DFT results

thorium nitride iodide (P4/nmm, tetragonal); r2SCAN meta-GGA; electronic part of the relative permittivity at the r²SCAN level: 5.58